DFT results

| Crystal | Case | Functional | Remark | Energy of the initial state relative to the neutral dangling bond alone, H2 in the gas and a hole at the valence edge of Si [eV] |
|---|---|---|---|---|
| silicon dangling bond back-bonded to three silicon atoms near the interface of HfSiO4 with Si(001) | 0.5 Å into the Si from interface 2, the lower (001) face of Si against HfSiO4, total charge +1, reaction: Si-H + H on an anion → bare Si + H2 | hybrid DFT (HSE06) | one path at one site in one model; the H2 is bound to the site; the reactants have a lower arrangement; this method missed its lab check | -1.34 |